First-principles data

When the gas-phase reaction TeFCl → TeCl + F is calculated with CCSD(T)//PBE0-D3(BJ) (remark: spin-orbit coupling is treated only roughly), the bond-breaking enthalpy at 298 K is 336.4 kJ mol⁻¹.
We ran harmonic transition-state theory on r2SCAN+rVV10//rev-vdW-DF2 on *CCN → *C2 + *N over Ru(0001) (remark: the same calculation in rev-vdW-DF2 missed its lab check on barriers) and found that its decadic logarithm of the forward rate coefficient in s⁻¹ at 200 °C is 1.7, its decadic logarithm of the forward rate coefficient in s⁻¹ at 300 °C is 3.5, its decadic logarithm of the forward rate coefficient in s⁻¹ at 400 °C is 4.7 and its log10 of the reverse rate constant in s⁻¹ at 300 °C, per site at unit coverages is -5.7.
When monolayer GaSe-type GaTe on a polar monolayer of α-In2Se3 (1×1 on 1×1 cells, the polar layer strained to fit, the polar layer's dipole away from GaSe-type GaTe, which lies on its sixfold side) is calculated with rev-vdW-DF2 (remark: not checked against measurements), the interlayer binding energy is 18.75 meV/Å², the interlayer gap Δz between the interfacial atomic planes is 3.010 Å and the step in the planar-averaged electrostatic potential, upper vacuum minus lower is -0.675 V.
We ran HSE06 on substitutional platinum on the hafnium site in monoclinic ordered Hf₀.₅Zr₀.₅O₂ (Pc, no. 7) (net spin moment: 0 μB for charge -2, 1 μB for charge -3, metastable defect configuration for charge -3) (remark: one charge is never the lowest (negative U)) and found that its configuration-coordinate difference ΔQ between the q = -2 and q = -3 equilibrium geometries is 2.40 amu^½ Å and its maximum atomic displacement between charge states -2 and -3 is 0.27 Å.
We ran rev-vdW-DF2 on an ordered monolayer of the silanetriol C18H40O3Si (O-H* + R-Si(OH)3 → O-Si(OH)2R* + H2O, R = octadecyl) on 4H-SiC(0001), with one OH on each top Si atom (4.88 molecules per nm², 2 per cell) (remark: not checked against measurements; on the hexagonally stacked one of this polytype's two terraces; the silanes aren't cross-linked) and found that its reaction energy per molecule relative to the uncoated surface and gas-phase molecules (negative = favorable) is -1.22 eV and its monolayer formation energy per unit area from the uncoated surface and the gas (negative if favourable) is -5.9 eV/nm².
When the nitrogen interstitial in ferroelectric LiTaO₃ (R3c, no. 161) is calculated with HSE06 (remark: a lower state may be missing; the host's gap is unsure; this method missed its lab check), the (-/3-) thermodynamic transition level above the valence band edge is 4.25 eV and the (-/3-) thermodynamic transition level below the conduction band edge is 1.23 eV.
We ran PBE0-D3(BJ)//ωB97X-D3(BJ) on the gas-phase dissociative electron attachment e⁻ + Ru(C6H6)(chd) → Ru(chd)⁻ + C6H6 (chd: 1,3-cyclohexadiene) (remark: not checked against measurements) and found that its thermochemical threshold at 0 K is 2.63 eV.
When SF4 adsorbed on bare C54-TiSi2(001) (coverage 0.64 per nm², reacted: split into S (on Si and Ti), 3 × F (on Ti) and F (on Si and Ti), 4 S-F bonds opened) is calculated with r2SCAN+rVV10 (remark: the thin slab distorts; the surface is metastable, as it has a lower form), the ΔEc,nl on adsorption (nonlocal dispersion term) is -0.29 eV.
When the gas-phase dissociative electron attachment e⁻ + SnMeCl3 → SnCl3⁻ + CH3 is calculated with B2GP-PLYP-D3(BJ)//ωB97X-D3(BJ) (remark: not checked against measurements), the thermochemical threshold at 0 K is -1.28 eV.
We ran HISS on near-interfacial O_i defect in an a-SiO₂/a-InGaZnO₄ stack (3.0 Å from interface 2 in a-InGaZnO₄, coordinated by 1 In and 1 O in the +1 charge state and by 3 In in the -2 charge state) (remark: one site in one model; one charge is only metastable; the glass itself may hold the carrier; includes a wider rearrangement of the stack; the same calculation in HSE06 missed its lab check) and found that its (0/-1) charge transition level above the VBM of amorphous InGaZnO₄ is 3.69 eV.
When dissociative electron ionisation of an isolated WH₂F₂ molecule giving neutral WH₂F, F⁺ and 2 outgoing electrons is calculated with B2GP-PLYP-D3(BJ)//ωB97X-D3(BJ) (remark: not checked against measurements; a ground state's spin is unsure), the thermochemical threshold at 0 K is 23.20 eV.
When the gas-phase reaction Si(NMe2)3(OiPr) → Si(NMe2)3(OH) + propene is calculated with transition-state theory on CCSD(T)//PBE0-D3(BJ) (remark: not checked against measurements), the log10 of the high-pressure-limit unimolecular rate constant k∞ in s⁻¹ at 200 °C is -15.8, the log10 of the high-pressure-limit unimolecular rate constant k∞ in s⁻¹ at 300 °C is -10.6 and the log10 of the high-pressure-limit unimolecular rate constant k∞ in s⁻¹ at 400 °C is -7.0.
When interstitial gold diffusion in wurtzite AlN (path: the lowest for long-range travel within one plane, charge +1) is calculated with PBEsol (remark: not checked against measurements), the activation energy for migration is 1.17 eV, the volume of migration, defined as +∂Em/∂p is 2.1 Å^3, the slope of migration energy vs. tensile biaxial strain in the (001) plane is -82 meV/%, the lower limit over orientations of the slope of hopping barrier versus tensile strain, uniaxial loading along [100] is -33 meV/% and the maximum strain derivative of the migration barrier over orientations, uniaxial stress along [100] (tensile strain positive) is -20 meV/%.
We ran ωB97M-V/SMD//B3LYP-D4 with 12 explicit outer waters on the [SnF₂(OH)₂]²⁻ anion in water (disphenoidal, singlet) and found that its summed IAO partial charge of the outer waters is -0.58 e.
When gaseous Sn(tBu)(NMe2)3 (name: (tert-butyl)tris(dimethylamido)tin) is calculated with PBE0-D3(BJ)//ωB97X-D3(BJ) (remark: not checked against measurements), the ionisation energy (vertical) is 6.98 eV, the adiabatic ionization potential is 6.72 eV, the adiabatic electron affinity EA_ad is 0.16 eV and the vertical detachment energy (VDE) of the anion is 1.21 eV.
When the hydrogen interstitial in anosovite-type Ta₃N₅ is calculated with DD-RSH-CAM (remark: a lower state may be missing; this method missed its lab check), the maximum stable charge state, q_max is 1 e and the lowest stable defect charge state is 0.00 e.
When an H on metal at an O vacancy holding one H (charge -1; with two electrons trapped on metals) in In-Ga-Zn oxide (amorphous, 1:3:6 metal atomic ratio) is calculated with LAK on r2SCAN geometries (remark: such values missed their lab check, which had only other elements; a learned potential made the glass; some sites may ionize in a larger cell; some sites aren't minima in HSE06; some sites include a lasting rearrangement of the glass; most sites are probably less stable than at charge +1), the mean abs(C_Q) for ²H over 12 sites is 0.069 MHz, the smallest absolute ²H quadrupole coupling constant C_Q among 12 sites is 0.029 MHz, the ²H C_Q magnitude (max. of 12 sites) is 0.099 MHz, the 1σ spread in the magnitude of C_Q(²H) across 12 sites is 0.019 MHz, the size of the quadrupole coupling C_Q of ²H (mean over the 4 sites where it's bonded to 1 Ga and 1 Zn) is 0.078 MHz and the size of the quadrupole coupling C_Q of ²H (mean over the 3 sites where it's bonded to 1 In and 1 Zn) is 0.068 MHz.
When rock salt AlN with Zn on 8.33% of the cation sites and V on 4.17% of the cation sites (stress-free, one quasi-random Al42Zn4V2N48 cell) is calculated with r2SCAN+rVV10 (remark: not checked against measurements), the unit-cell parameter a is 4.067 Å.
When W(CH3)6 adsorbed on W(110) is calculated with rev-vdW-DF2, the d_min(H–W), adsorbate H to surface W is 2.09 Å and the longest intra-adsorbate W-C bond length is 2.20 Å.
We ran ωB97M-V//ωB97X-D3(BJ) on gaseous GaH3(CO) (name: carbonyltrihydridogallium) (remark: not checked against measurements) and found that its ionisation energy (vertical) is 10.82 eV, its adiabatic ionization potential is 9.83 eV, its adiabatic electron affinity EA_ad is 0.52 eV and its vertical detachment energy (VDE) of the anion is 1.51 eV.
When the gas-phase dissociation PhPO3H2 → C6H6O2P (SMILES O=[P](O)c1ccccc1) + OH (parent molecule: phenylphosphonic acid) is calculated with r2SCAN-D4//ωB97X-D3(BJ) (remark: not checked against measurements), the D_0 is 4.78 eV.
When the aqueous equilibrium [MoCl5(H2O)]⁻ + Cl⁻ ⇌ [MoCl6]²⁻ + H2O is calculated with ωB97M-V/SMD//B3LYP-D4 with no outer waters (remark: this method missed its lab check; the method's mean absolute error on like measurements is 8.1 log units; a species may have a lower form), the log10 of the complex formation constant at 25 °C is 4.8 and the standard Gibbs energy of reaction (ΔrG°) at 25 °C is -27.7 kJ mol⁻¹.
When the hydrogen interstitial in zinc-blende Si₀.₅Ge₀.₅ (F-43m, no. 216) (an ordered alloy, charge +1, C3v symmetry, atom: the defect's H, with 1 Si and 1 Ge as neighbours) is calculated with r²SCAN, the highest local vibrational mode (LVM) frequency with only this atom allowed to move is 2049 cm-1, the ν̃_E (intermediate-stiffness axis, all other atoms fixed) is 321 cm-1 and the single-atom vibrational frequency in the softest direction with all other atoms frozen is 317 cm-1.
We ran RPBE//rev-vdW-DF2 on CH2CHOH adsorbed on Co(0001) (remark: the same calculation in rev-vdW-DF2 missed its lab check) and found that its adsorption energy ΔE_ads (exothermic negative) is 0.02 eV and its formation energy taking CH₄(g), H₂O(g) and H₂(g) as reference states is 3.18 eV.
We ran r²SCAN on an O atom (bonded to 1 In and 2 Ga; 2.85 Å from the defect) at an O vacancy holding one H (charge +1; as H on metal; the missing O was bonded to 2 Ga and 1 Zn; nearest metals Ga at 1.8 Å, Ga at 1.9 Å, Zn at 2.6 Å, Zn at 3.0 Å and Zn at 3.2 Å) in amorphous InGaZnO4 of low density (5.24 g/cm³) (remark: not checked against measurements; a learned potential made the glass; without the cell's charged background, about 0.2 eV higher per unit of positive charge; with the core hole its sign may differ) and found that its initial-state O 1s core-level shift (CLS) from the mean O binding energy in the defect-free film is 0.48 eV and its O 1s binding energy shift in the initial-state approximation, relative to the same atom without the defect is 0.16 eV.
When hexagonal Lu₅Ir₃ (P6₃/mcm, no. 193) (r2SCAN-relaxed structure) is calculated with LAK + Boltzmann transport with a constant relaxation time (remark: the same calculation in r2SCAN missed its lab check on Hall coefficients for a constant mean free path; the mean Hall coefficient's sign depends on the scattering that is assumed; may not be converged), the normal Hall coefficient at 295 K (low field along a, negative for n-type conduction) is 1.19 ×10⁻¹⁰ m³/C, the low-field ordinary Hall coeff. (295 K, B ∥ c, n-type negative) is 1.71 ×10⁻¹⁰ m³/C and the directional mean of the ordinary Hall coefficient for ωcτ ≪ 1 at 295 K (RH < 0 for electrons) is 1.36 ×10⁻¹⁰ m³/C.
We ran r2SCAN-D4//ωB97X-D3(BJ) on gas-phase NbCl₄(NCO) fragmentation yielding NbCl₄ and NCO (remark: not checked against measurements) and found that its D_0 is 3.31 eV.
When a 6-atom Ru cluster on graphene (unreacted with the surface) is calculated with rev-vdW-DF2 (remark: the same calculation in r2SCAN+rVV10 missed its lab check), the energy of the heaped or upright form less the flat-lying form is -2.17 eV.
We ran transition-state theory on rev-vdW-DF2//r2SCAN+rVV10 on dicarbonyl(methylcyclopentadienyl)(nitrosyl)molybdenum adsorbed on a full inhibitor layer of bis(dimethylamino)dimethylsilane (bound by SiMe2(NMe2)2 + H* → SiC4H12N* + C2H7N; 1.8 per nm²), less one molecule per cell, on non-crystalline Al₂O₃ with 7.2 surface OH groups per square nanometer (10 Pa gas pressure, 1.11 nm² cell) (remark: not checked against measurements; one patch of a glass that a learned potential made; the slab has a lower form; with estimated vibrations) and found that its log10 of the fractional coverage of physisorbed or chemisorbed intact molecules in equilibrium with the gas at 250 °C, not counting reactions is -7.0.
We ran r²SCAN on diffusion of In along the fcc Cu Σ5 (210)[001] symmetric tilt GB (remark: this method missed its lab check) and found that its segregation energy, E_seg, with respect to the most stable bulk site in Cu (negative for attraction) is -0.91 eV.
When the cleavage of the Si–N bond by H₃PO₄ in water for the Si(CH₃)(NH₂)₂-NHSiH₃ cluster model of SiCN (with 3 extra explicit water molecules and 1 M etchant, via an associative route) is calculated with ωB97M-V/C-PCM//B3LYP-D4 (remark: this method missed its lab check), the Gibbs free energy change for forming the third intermediate (adduct) from the isolated reactants at 25 °C is 6.2 kJ mol⁻¹, the ΔG‡ of TS4 measured from the separated reactants at 25 °C (step with 2 H transfers) is 14.3 kJ mol⁻¹, the relative Gibbs energy of intermediate 4 (adduct, 25 °C, separated reactants taken as zero) is -31.5 kJ mol⁻¹, the Gibbs energy change from the separated reactants to the fifth transition state (Si–N bond rupture) at 25 °C is -15.9 kJ mol⁻¹ and the ΔG of the product complex vs. separated reactants (25 °C) is -77.0 kJ mol⁻¹.
When gaseous RuO3F2⁺ (doublet, rearranged, cation of: difluorotrioxoruthenium) is calculated with ωB97X-D3(BJ), the shortest ruthenium–oxygen distance is 1.573 Å and the shortest ruthenium–fluorine distance is 1.807 Å.